Calculated properties

[revPBE] Sn4GeSi3 [R3m], at a (0001) biaxial strain of +1%: average DOS within approximately ±0.4 eV of the Fermi level = 0.190 states/eV per atom
[WC] VW2N3 [Amm2]: average DOS within approximately ±0.4 eV of the Fermi level = 0.488 states/eV per atom
[PBEsol] Ta2NbN3 [P-6], tantalum-site zirconium (Zr(Ta)) (3-fold site), site fraction 1/12: average DOS within approximately ±0.4 eV of the Fermi level = 0.097 states/eV per atom
[r2SCAN+SOC] ThBiSe [P4/nmm]: average DOS within approximately ±0.4 eV of the Fermi level = 0.615 states/eV per atom
[rev-vdW-DF2] Fe2SSe [P4/nmm], selenium-site antimony (Sb(Se)), +1.5% equibiaxial strain parallel to (001), Sb doping level 12.5% (remark: doubtful): average DOS within approximately ±0.4 eV of the Fermi level = 0.748 states/eV per atom
[PBEsol] PdNi5Al6 [C2/m]: average DOS within approximately ±0.4 eV of the Fermi level = 0.409 states/eV per atom
[PBE] Ga2Al5 [R-3m], aluminum-site lead (Pb(Al)) (site 2 of 3), x_Pb = 20%: average DOS within approximately ±0.4 eV of the Fermi level = 0.429 states/eV per atom
[r2SCAN] Si4GeSn3 [P2], neutral silicon monovacancy (V(Si)) (site 2 of 3), 32-atom simulation cell: average DOS within approximately ±0.4 eV of the Fermi level = 0.181 states/eV per atom
[r2SCAN] GeSiC [C2/m], silicon-site gallium (Ga(Si)), x_Ga = 25%: average DOS within approximately ±0.4 eV of the Fermi level = 0.064 states/eV per atom
[PBE] Ga2PSb [P3m1], antimony-site silicon (Si(Sb)), site fraction 1/9: average DOS within approximately ±0.4 eV of the Fermi level = 0.097 states/eV per atom
[PBE] RuCoAl12 [Amm2]: average DOS within approximately ±0.4 eV of the Fermi level = 0.356 states/eV per atom
[PBE] TaNbVN3 [P3m1], nitrogen-site oxygen (O(N)) (next to 3 Nb and 3 V), x_O = 8.33%: average DOS within approximately ±0.4 eV of the Fermi level = 0.159 states/eV per atom
[PBEsol] Mg3SbAsP4 [P-43m]: average DOS within approximately ±0.4 eV of the Fermi level = 0.238 states/eV per atom, largest normal-mode wavenumber at the simulation cell's Brillouin-zone center = 329.0 cm^-1
[PBEsol] TiGeSi [F222], neutral Ti vacancy (next to 6 Ge and 4 Si), 36-atom cell: average DOS within approximately ±0.4 eV of the Fermi level = 0.428 states/eV per atom
[PBEsol] MoCoSi [F-43m], neutral silicon monovacancy (V(Si)), 24-atom simulation cell (remark: doubtful): average DOS within approximately ±0.4 eV of the Fermi level = 0.729 states/eV per atom
[PBE] HfZr3N4 [Fmmm]: average DOS within approximately ±0.4 eV of the Fermi level = 0.311 states/eV per atom
[LDA] Ta5VC6 [C2/m]: average DOS within approximately ±0.4 eV of the Fermi level = 0.344 states/eV per atom
[PBEsol] Ag9GaSn2 [P-3m1]: average DOS within approximately ±0.4 eV of the Fermi level = 0.310 states/eV per atom, largest normal-mode wavenumber at the simulation cell's Brillouin-zone center = 161.5 cm^-1, alloy formation enthalpy from the Pm-3m parent compounds Ag3Ga and Ag3Sn = 10.15 meV atom⁻¹
[r2SCAN] PtAgCu2 [Pmm2], copper-site manganese (Mn(Cu)) (next to 2 Ag, 6 Cu and 4 Pt), x_Mn = 12.5%: average DOS within approximately ±0.4 eV of the Fermi level = 0.324 states/eV per atom, electron spin polarization in an energy window around EF = 1.59 %, total magnetization of the cell = 4.617 μ_B, maximum site-projected spin moment = 4.053 μ_B
[r2SCAN] ThCr2B6 [Immm], boron-site fluorine (F(B)) (site 2 of 2), x_F = 16.7%: average DOS within approximately ±0.4 eV of the Fermi level = 0.346 states/eV per atom, electron spin polarization in an energy window around EF = 5.48 %, total magnetization of the cell = 2.344 μ_B
[PW91] BaMn2Sb2 [I4/mmm], manganese-site molybdenum (Mo(Mn)), x_Mo = 25% (remark: not the ground state): average DOS within approximately ±0.4 eV of the Fermi level = 0.698 states/eV per atom, electron spin polarization in an energy window around EF = -22.26 %, total magnetization of the cell = 9.847 μ_B, maximum site-projected spin moment = 3.389 μ_B
[WC] VZn3 [Pm-3m], vanadium-site niobium (Nb(V)), site fraction 1/8: average DOS within approximately ±0.4 eV of the Fermi level = 0.485 states/eV per atom
[AM05] rock-salt ZrN [Fm-3m], S substituting for N, 1 in 16: average DOS within approximately ±0.4 eV of the Fermi level = 0.330 states/eV per atom
[optB88-vdW] NbW2MoSe8 [Imm2] (remark: doubtful): average DOS within approximately ±0.4 eV of the Fermi level = 0.296 states/eV per atom